hydroxylated monoclinic HfO2(-111) slab carrying 2.3 bridging and 2.3 terminal OH groups per square nanometer, band of the bend of OH bonded to two Hf (the 3rd highest in wavenumber of 5 such; one mode per cell) at the reacting site after the step (O)2HfCl2* + H2O → (O)2HfCl(OH)* + HCl (earlier: HfCl4 binds at O-H and loses Cl as HCl, then the grafted group loses Cl as HCl to another O-H), cell area 1.3 nm² by rev-vdW-DF2 (remark: such values missed their lab check in r2SCAN+rVV10; the product may have lower forms) -> harmonic vibrational wavenumber ν̃ 766 cm-1
fluorinated alpha-Al2O3(0001), 10.2 F/nm², reaction AlI2* + F* + HI(g) → AlI3* + HF(g) at a top Al atom (originally bonded to 3 F and 3 O), rebuilt surface, 1.37 nm² simulation cell by rev-vdW-DF2//r²SCAN+rVV10 (remark: not checked against measurements; a state may be metastable; the starting site has a lower form; the surface has many rebuilt forms, and lower ones may exist) -> reaction energy ΔE for taking up the ligand 1.40 eV
the reactant complex of the gas-phase ligand exchange TaF5 + Zn(C2H5)2 → Ta(C2H5)F4 + Zn(C2H5)F, singlet by ωB97X-D3(BJ) -> Zn-F bond distance (bond that forms during the reaction) 2.69 angstrom, Zn-F MBO (bond formed on reaction) 0.04
LaF3(s) (P-3c1), etch reaction LaF3(s) + 3 HNMe2(g) → La(NMe2)3(g) + 3 HF(g) by RPBE//r²SCAN+rVV10 (remark: only r2SCAN+rVV10 has a lab check's verdict) -> ΔE_rxn per atom removed (overall reaction) 7.15 eV
MoO2Br(a) → MoOBr(a) + O(a) on the Si-terminated (112) face of the tetragonal polymorph of MoSi2 by rev-vdW-DF2 (remark: this method missed its lab check; the surface itself rearranges) -> barrier height from the adsorbed reactant to the transition state 1.00 eV
hexagonal La2O3, Zr_La center, spin magnetic moments of 1 and 0 μB in charge states 0 and -1, respectively by hybrid DFT (HSE06) -> E(0/-1) - E_VBM 4.76 eV, E_CBM - E(0/-1) 0.48 eV
single Ga atom on freestanding graphene with a double vacancy, transition-state structure for through-plane migration across the sheet by r²SCAN+rVV10 -> atom-to-midplane distance of the sheet 1.85 angstrom, Ga Bader charge 0.62 e, Hirshfeld magnetic moment of Ga 0.12 μ_B, net spin moment 1 μ_B, shortest gallium–carbon distance 2.20 angstrom, deformation energy of the sheet 0.66 eV
the reaction RhCp(CO)2* → Rh(CO)2* + (Cp)* on Rh(111) precovered with 1.3 (Cp) per nm², 1.57 nm² cell by harmonic transition-state theory on optB88-vdW//rev-vdW-DF2 (remark: the same calculation in rev-vdW-DF2 missed its lab check on clean surfaces' barriers; it may split as it lands; DFT didn't follow the whole path; may be too fast, as any rise to the separated fragments isn't counted) -> log10 of the forward rate constant in s⁻¹ at 200 °C 7.6, log10 of the forward rate constant in s⁻¹ at 300 °C 8.5, log10 of the forward rate constant in s⁻¹ at 400 °C 9.1
clean Ru(10-10) surface, butanethiol adsorbed, 0.92 nm² supercell, gas pressure 10 Pa by transition-state theory on rev-vdW-DF2//r²SCAN+rVV10 (remark: this method missed its lab check on desorption; its electronic state is in doubt; r2SCAN+rVV10's magnetism here may be an artefact) -> log10(θ) at adsorption-desorption equilibrium for the intact molecule, 250 °C, reactions ignored 0.0
NiCl2(10-14), reaction Ni* + 2 Cl* + HCOOH(g) → Ni vacancy + NiCl(HCOO)(g) + HCl(g) at a top Ni atom (originally bonded to 5 Cl), 1.44 nm² cell by RPBE//r²SCAN+rVV10 (remark: r2SCAN+rVV10 missed its lab check on which materials etch) -> ΔE_rxn per atom removed (overall reaction) 1.87 eV
gaseous TaF(NH2)⁺, triplet, cation of: amidofluorotantalum by PBE0-D3(BJ)//ωB97X-D3(BJ) (remark: the singlet is spin-contaminated, so the true gap is probably about twice this; a ground state's spin is unsure) -> ΔE(triplet → singlet) excluding zero-point energy 0.15 eV
free pair of neutral sulfur and palladium atoms, lowest electronic state found, relative to the separated-atom limit by scalar-relativistic ωB97M-V (remark: not checked against measurements) -> pair interaction energy at an interatomic distance of 0.6 Å 769.6 eV, pair interaction energy at an interatomic distance of 0.7 Å 467.9 eV, pair interaction energy at an interatomic distance of 0.8 Å 285.0 eV, pair interaction energy at an interatomic distance of 0.9 Å 170.0 eV, pair interaction energy at an interatomic distance of 1 Å 102.1 eV, pair interaction energy at an interatomic distance of 1.1 Å 62.28 eV